Calculated properties

r2SCAN on HSE06 geometries gives a H–Ca defect pair (H_i–Ca_Hf) in monoclinic hafnia (charge 0, spin 1/2, about C1 symmetry, nucleus: O with 1 H at 1.78 Å, 2 Hf at 2.02 to 2.07 Å and 1 Ca at 2.24 Å, 2.76 Å from the atom with the most spin) (remark: this charge is never the stable one) a nuclear quadrupole coupling constant of ¹⁷O of 1.76 MHz and a Voronoi spin population of the atom of 0.022 electrons.